r2SCAN+rVV10 predicts that Al at the coincidence interface of Ir(111) with two sheets of graphene (one solute atom per 0.83 nm², matched at 13:16 surface cells, rotated by 13.9°, graphene strained by -0.5% and -0.5%) (remark: the same calculation in r2SCAN missed its lab check; an idealized interface, with no sites tried inside the graphene) has a Rice-Wang strengthening energy per solute atom (positive = strengthening, negative = embrittling), solute remaining on the Ir surface of -0.10 eV and an areal change in interface separation energy caused by the solute, solute left on the Ir surface of -0.02 J m⁻².
ωB97M-V//ωB97X-D3(BJ) predicts that the ligand-exchange pathway from SiH2ClCH3 + BH3 to SiH3Cl + BH2CH3 in the gas phase has a κ_Eckart (highest TS, 100 °C) of 1, a κ_Eckart (highest TS, 200 °C) of 1, a κ_Eckart (highest TS, 300 °C) of 1 and a κ_Eckart (highest TS, 400 °C) of 1.
DFT-r2SCAN gives Sc-doped polar orthorhombic ZrO2 (Pca2₁) with Sc on 12.5% of cation sites and charge-compensating vacancies on 3.12% of O sites ((001) film at 0% biaxial strain, one quasi-random Zr28Sc4O62 cell, uniform polarization reversal through the tetragonal structure) (remark: the same calculation in r2SCAN+rVV10 missed its lab check; real films switch at far lower fields) a theoretical intrinsic coercivity from the steepest slope of the polarization-reversal path, forward of 4.2 MV/cm and an intrinsic switching field from the maximum slope of the energy path, backward of 3.3 MV/cm.
LAK on r2SCAN geometries gives substitutionally Mo-doped Zn2SnO4 (P4122) (6.25% of Zn sites, 1.5×10²¹ cm⁻³) (periodic array of neutral dopants, site beside 6 O, at the undoped r2SCAN lattice, no spin-orbit coupling) (remark: not checked against measurements) an rms electron–impurity matrix element times supercell volume at momentum transfer 0.81 Å⁻¹, 1.69 eV from the band edge of 10 eV Å³.
r2SCAN+rVV10 gives the reaction SnCl4(g) → SnCl3* + Cl* (dissociative adsorption) at the two atoms of one dimer (bare Ge and bare Ge) on otherwise Cl-terminated Ge(001)-(2×1) (2.56 nm² cell) a TS distance between the Sn and Ge atoms that become bonded of 3.45 angstrom, a TS distance between the Cl and Ge atoms that become bonded of 2.40 angstrom, a d(Sn–Cl) at the TS (bond cleaved) of 2.48 angstrom and a lower bound on the magnitude of the imaginary frequency at the transition state of 52 1/cm.
optB86b-vdW gives an antiparallel HfS2-on-ZrS2 bilayer along the AbC AcB → AbC BaC sliding path (sites lettered from the bottom, anions in capitals, strained to a common lattice) (remark: not checked against measurements) a peak interlayer shear stress (AbC AcB start) of 262 MPa.
transition-state theory on rev-vdW-DF2//r2SCAN+rVV10 predicts that the etch step (*O)3Si(OCH3) + HF(g) + H2O(g) → (*O)3SiF + CH3OH(g) + H2O(g) (HF replacing OCH3, with H2O as the proton's relay) on OCH3-terminated α-cristobalite SiO2(101) at 4.9 OCH3 nm⁻² (1.63 nm² cell) (remark: r2SCAN+rVV10 missed its lab check on barriers; the products lie above the transition state) has a log10 of the rate constant in s⁻¹ for passage from the adsorbed state through the TS at 25 °C of -2.8, a log10 of the rate constant in s⁻¹ for passage from the adsorbed state through the TS at 250 °C of 3.1 and a log10 of the rate constant in s⁻¹ for passage from the adsorbed state through the TS at 600 °C of 6.2.
ωB97M-V/C-PCM//B3LYP-D4 predicts that H3PO4-mediated Si–N bond breaking with H3O⁺ participation in the Si(NH2)(OH)2-NHSiH3 cluster model of SiN_x in aqueous media (3 further explicit waters, etchant at 1 mol/L, its parts already together, associative path) (remark: this method missed its lab check) has a ΔG(separated reactants → reactant complex) at 25 °C of -33.8 kJ/mol, a G_rel of the 1st TS (forming Si–O bond, 25 °C, zero at separated reactants) of -19.1 kJ/mol, a ΔG of the first intermediate (adduct) vs. separated reactants at 25 °C of -36.1 kJ/mol, a Gibbs energy ΔG of transition state 2 (transfer of hydrogen) relative to the infinitely separated reactants at 25 °C of -16.5 kJ/mol, a relative free energy at 25 °C of the adduct formed as the second intermediate, with the sum of the isolated reactants set to zero of -54.1 kJ/mol and a ΔG‡ for Si-N bond cleavage via TS3 measured from the separated reactants at 25 °C of -36.8 kJ/mol.
DFT-r2SCAN predicts that a Ga atom (neighbours O at 1.83, 1.84 and 1.91 Å; H at 1.58 Å; nearest metal Ga at 3.04 Å; 1.58 Å from the defect) at an O vacancy with one H 3.4 Å away (charge 0; as H on metal; the missing O was bonded to 3 Ga; the metals nearest to the vacant site are Ga at 2.2 Å, Ga at 2.4 Å, Ga at 2.6 Å, Ga at 3.1 Å and Ga at 3.3 Å) in Ga2O3 (amorphous) (remark: a learned potential made the glass; this form is never the stable one in HSE06) has a s-projected atomic spin population (PAW sphere) of 0.001 electrons, an on-site p spin magnetisation within the PAW radius of 0.008 electrons and a local d spin magnetization in the PAW sphere of 0.000 electrons.
one-shot HSE06 on r2SCAN+rVV10 orbitals and geometries gives a Pca2_1 ZrO2 (100) slab in vacuum (6 cation layers) (polar axis c, 1×2 cell, bare, doped with 1 Ca for Zr and 1 O vacancy per 51 Å² cell, dopants in the second cation layer) (remark: not checked against measurements) an E_sol per Ca (rocksalt CaO → monoclinic ZrO2) of 0.451 eV per Ca.
DFT-PBEsol predicts that the band of the Mo-O stretch of O bonded to Mo (the lower in wavenumber of 2 such; one mode per cell) at the reacting site after the step O-H* + O-MoO2Cl* → (O)2MoO2* + HCl (earlier: MoO2Cl2 binds at O-H and loses Cl as HCl) on amorphous InGaZnO4 slab bearing 6.9 OH per square nanometer of surface (1.2 nm² cell) (remark: not checked against measurements; one small patch, and a learned potential made the glass; the product may have lower forms) has an I_IR per cell (E ⊥ surface) of 75 km/mol.
r2SCAN ΔSCF on r2SCAN+rVV10 geometries gives an S atom (in a molecule with no bond to the surface; bonded to H and C; accepting an H bond from O, donating an H bond to O) of intact adsorbed PhSH on hydroxylated α-Al2O3(0001) surface with 15.3 bridging OH groups per nm² (coverage 0.73 per nm²) (remark: its lab check passed, but had no case like this) a S 2p3/2 BE (vs. E_vac of the adsorbate-free surface, one-point calibration to experiment) of 167.90 eV.
PBEsol ΔSCF on r2SCAN+rVV10 geometries gives a B atom (in B2H4; bonded to 2 H and B, and to 3 Ta of the surface; one of 2 alike) of reacted B2H6 (split into 2 × BH2 (on Ta) and 2 × H (on Ta)) on adsorbate-free Ta (110) facet (coverage 0.81 per nm²) (remark: not checked against measurements; other products may be lower) a work-function-corrected B 1s BE shift (adsorbate-free surface Φ added) relative to B bonded to 4 H and B in gas-phase B2H6 of -4.02 eV.
LAK on r2SCAN geometries predicts that a Ga atom (bonded to 4 O at 1.82 to 1.88 Å) (the 3rd highest in coupling of 3 such) in amorphous In-Ga-Zn oxide (In:Ga:Zn = 1:4:1) (defect-free, quenched sample 6) (remark: such values missed their lab check; a learned potential made the glass) has a ⁷¹Ga quadrupole coupling C_Q (eQV_zz/h) of -12.7 MHz.
LAK ΔSCF on r2SCAN geometries predicts that the metal atom (of those within 4 Å) whose 1s level changes most at interstitial H (charge +1) in a-InZnO (In:Zn = 1:5) (remark: not checked against measurements; a learned potential made the glass; some sites include a lasting rearrangement of the glass) has a 1σ of the Zn 2p CLS (N = 25 sites with Zn as that atom) of 0.31 eV.
DFT-PBEsol predicts that nickel diffusion along the CSL heterointerface of Rh(111) and β-phase Si3N4(0001) (matched at 25:3 surface cells, rotated by 30°, Si3N4 strained by 2% and 2%) (remark: the same calculation in r2SCAN missed its lab check; an idealized interface) has an energy of substitutional Ni relative to the lowest-energy Ni configuration there of 0.00 eV, an energy of the Ni–vacancy complex on Rh sites above the most stable Ni configuration there of 0.69 eV and a Ni interstitial(cy) energy relative to the Ni ground-state configuration there of 0.77 eV.
HSE06 ΔSCF on r2SCAN geometries gives Hf on Si's site next to P on Si's site in beta-Si3N4 (space group P63/m) (charge -3, atom: Hf with 6 N at 1.94 to 2.85 Å, part of the defect) (remark: such values missed their lab check, which had only other elements; the frozen core may make Hf's shifts 10 to 20% too large) a Hf 4f core-level binding energy shift relative to substitutional Hf on the Si site in charge state 0 of -1.79 eV.
r2SCAN ΔSCF gives the Mg(In)–P(In) center in zinc-blende indium phosphide (charge +1, atom: Mg with 4 P at 2.48 to 2.63 Å, part of the defect) (remark: such values missed their lab check, which had only other elements; one k-point can split like atoms by about 0.3 eV; the frozen core may make Mg's shifts 10 to 20% too large) a Mg 2p core-level binding energy shift relative to substitutional Mg on the In site in charge state -1 of 0.69 eV, an initial-state component of the Mg 2p XPS chemical shift, referenced to magnesium substituting for indium in the -1 charge state of 0.69 eV and a final-state component of the Mg 2p CLS (vs. Mg_In with q = -1) of 0.00 eV.
DFT-r2SCAN predicts that the F-43m BAs host with germanium incorporated at 1.56% of the arsenic lattice positions (5.7×10²⁰ cm⁻³) (periodic array of neutral dopants, at the undoped r2SCAN lattice) (remark: not checked against measurements) has a spin–orbit coupling (SOC) contribution to the depth of E_F below the valence band top for the pure host with rigid bands at the same hole density of 0.062 eV.
r2SCAN+rVV10//rev-vdW-DF2 gives CH3OH* → CH3O* + H* on Mo(110) already carrying 1.8 × 10¹⁴ CH2CHCHCH2/cm² (1.12 nm² cell) (remark: the same calculation in rev-vdW-DF2 missed its lab check on clean surfaces' barriers; the layer has a lower arrangement that the search missed) a barrier height from the adsorbed reactant to the transition state of 0.04 eV, a transition-state energy relative to the separately adsorbed products of 1.86 eV and a ΔE_a,app (covered − clean), with gas-phase reference states of -0.08 eV.
DFT-r2SCAN gives an O atom (bonded to 1 In and 2 Ga; 2.76 Å from the defect) at an O vacancy holding one H (charge -1; as H on metal; the missing O was bonded to 1 In and 2 Ga; nearest metals In at 1.7 Å, Ga at 1.9 Å, Ga at 2.4 Å, In at 3.2 Å and Ga at 3.4 Å) in a-InGaO (In:Ga = 2:1) (remark: such values missed their lab check; a learned potential made the glass; it may ionize in a larger cell; metals trap two of the electrons, and in HSE06 such forms are almost never as stable as charge +1) a nuclear quadrupole coupling constant C_Q of ¹⁷O of 5.36 MHz and a η (EFG) of 0.55.
DFT-r2SCAN predicts that the Sb(Si)–Se(Si) center in diamond cubic silicon (space group Fd-3m) (in its lowest form at each charge) (remark: the pair may not be bound) has a lowest principal elastic dipole moment at charge +2 and E_F = E_v (positive sign: defect expands the lattice) of 8.9 eV, a middle principal elastic dipole moment at charge +2, Fermi level at VBM (sign convention: positive expands the crystal) of 8.9 eV and a largest eigenvalue of the defect force-dipole tensor at charge +2, with the Fermi level at the valence band edge (positive when the defect expands the lattice) of 15.8 eV.
LC-ωPBE-D3(BJ)/SMD//B3LYP-D4 predicts that the aqueous cleavage of the Si-N bond of Si(CH3)(NH2)2-NHSiH3 (a cluster model of SiCN) by HF with HCl (3 further explicit waters, etchant at 1 mol/L, its parts already together, an alternative to the lowest path found, associative path) (remark: this method missed its lab check; ωB97M-V's Si-N barriers are far below those from measured etch rates) has a ΔG‡ at 25 °C (maximum rise in G from the reactants or any prior minimum) of 40.9 kJ/mol.
r2SCAN+rVV10 gives adsorbed Pt atom (Pt_ad) on free-standing monolayer 1T-SnSe2 a stable defect charge q (E_F = midgap) of 0.00 e.
r2SCAN+rVV10 predicts that a polar orthorhombic Hf0.5Zr0.5O2(001) thin film (space group Pca2_1) with silicon-terminated CoSi2(001) top and bottom electrodes shorted together (8 cation planes thick, ordered alloy, fluorite-type CoSi2 strained to fit the film, abrupt single-domain model, polarization counted from cubic fluorite, with 1/2 O added and 1/2 H added for each outermost cation at its top interface, polarized toward the top interface, planes counted from the interface that the polarization points away from) (remark: not checked against measurements; the electrode is strained by up to 5.1%; an electrode reconstructed) has a layer-projected DOS at the Fermi energy, cation layer 7 of 0.029 per eV per cation and a layer-projected DOS at the Fermi energy, cation layer 8 of 0.047 per eV per cation.
PBE0-D3(BJ)//ωB97X-D3(BJ) predicts that the ligand-exchange pathway from Al(CH3)2Cl + TiCl4 to Al(CH3)Cl2 + Ti(CH3)Cl3 in the gas phase (remark: not checked against measurements) has a H(products) − H(reactants) at 298 K of 1.3 kJ/mol.
DFT-PBEsol predicts that polar orthorhombic ZrO2 (space group Pca2_1) with 6.25% of the cations replaced by Sr and 12.5% by Ta (stress-free, one quasi-random Zr26Ta4Sr2O64 cell, single domain, axis 1 the long one and 3 along the polarization as counted from fluorite) (remark: not checked against measurements) has a piezoelectric charge coefficient (d33) of -0.9 pm/V, a piezoelectric charge coefficient (d31) of -4.2 pm/V, a piezoelectric charge coefficient (d32) of -3.8 pm/V, a piezoelectric charge coefficient (d15) of -2.2 pm/V, a piezoelectric charge coefficient (d24) of 14.2 pm/V and an effective d33,f of a film clamped by its substrate, along c of -3.38 pm/V.
DFT-PBEsol predicts that Pca2₁ HfO2 with an uncompensated oxygen-vacancy concentration of 3.12% of the O sublattice ((111) film at 0% biaxial strain, Hf32O62 cell, uniform polarization reversal with the polar and spacer layers swapping roles) (remark: not checked against measurements; another path to the same state is lower) has a polarization switching barrier of 95.9 meV per formula unit.
harmonic transition-state theory on rev-vdW-DF2 gives the step Ru(acac)2(CO)2* → Ru(acac)(CO)2* + acac* on an Ru(0001) slab carrying 5.7 preadsorbed NH per nm² (1.59 nm² cell, acac: acetylacetonate) (remark: this method missed its lab check on clean surfaces' barriers; DFT didn't follow the whole path; may be too fast, as any rise to the separated fragments isn't counted) a base-10 logarithm of the forward reaction rate constant in s⁻¹ at 200 °C of 4.6, a base-10 logarithm of the forward reaction rate constant in s⁻¹ at 300 °C of 6.2 and a base-10 logarithm of the forward reaction rate constant in s⁻¹ at 400 °C of 7.4.
r2SCAN+rVV10 predicts that a ferroelectric o-phase (Pca21) ZrO2 (001) layer between two grounded Ti-terminated TiN (111) contacts (10 cation planes thick, rock-salt TiN strained to fit the film, abrupt single-domain model, polarization counted from cubic fluorite) (remark: not checked against measurements; a band edge is near the Fermi level in r2SCAN+rVV10, so carriers may spill into the film) has a film-center-to-bulk ratio of out-of-plane polarization of 89 %.
DFT-HSE06 gives the Ge(Hf) defect in hafnium silicate (HfSiO4) (space group I4_1/amd) (net spin 1 μB at charge -1 and 0 μB at charge -2) (remark: one charge is never the lowest (negative U); such values missed their lab check) a full width at half maximum of the emission band at 0 K for electron capture at charge -1 of 0.64 eV and a full width at half maximum of the emission band at 0 K for hole capture at charge -2 of 0.53 eV.
HSE06 ΔSCF on r2SCAN geometries predicts that the B(Be)–H(i) center in α-beryllium oxide (charge 0, atom: O with 3 Be at 1.57 Å, 2.4 Å from the defect) (remark: such values missed their lab check) has an O 1s binding energy shift with respect to the pristine bulk of -1.43 eV.